Simulation summary

Crystal & System & Functional & Remark & Result \\
\hline
clean platinum (111) surface & reaction MoCl5 → MoCl4* + Cl* at a full inhibitor layer of (dimethylamino)trimethylsilane (bound by SiMe3(NMe2) → SiC5H14N* + ½ H2; 1.8 per nm²), less one molecule per cell,, 1.67 nm² cell & r²SCAN+rVV10 & an unconfirmed saddle & length of the reacting Mo–Cl bond in the transition-state structure 3.47 Å; length of the reacting Mo–Pt bond in the transition-state structure 2.50 Å; length of the reacting Cl–Pt bond in the transition-state structure 2.32 Å \\
clean tungsten (110) surface & reaction MoOCl4 → MoOCl3* + Cl* at a full inhibitor layer of 3-hexyne (bound by hexyne → C6H9* + ½ H2; 3.4 per nm²), 1.48 nm² cell & r²SCAN+rVV10 & its electronic state is in doubt & length of the reacting Mo–Cl bond in the transition-state structure 2.71 Å; length of the reacting Cl–W bond in the transition-state structure 3.45 Å \\
clean molybdenum (110) surface & reaction MoCl5 → MoCl4* + Cl* at a full inhibitor layer of butylphosphonic acid (bound by BuPO3H2 → PC4H10O3* + ½ H2; 5.9 per nm²), less one molecule per cell,, 1.54 nm² cell & r²SCAN+rVV10 & an unconfirmed saddle; the inhibitors move aside, over an unknown barrier; the reference layer relaxed to a lower form & d_short(Mo-Cl) of the reacting pairs at the TS 4.19 Å; max of the two reacting Mo-Cl distances at the TS 5.41 Å \\
clean TiN(100) & reaction MoO2Cl2 → MoO2Cl* + Cl* at a full inhibitor layer of diethyl sulfide (bound by Et2S → C2H5S* + C2H5*; 2.2 per nm²), 1.78 nm² cell & r²SCAN+rVV10 & its electronic state is in doubt & length of the reacting Mo–Cl bond in the transition-state structure 2.99 Å; length of the reacting Cl–Ti bond in the transition-state structure 2.49 Å \\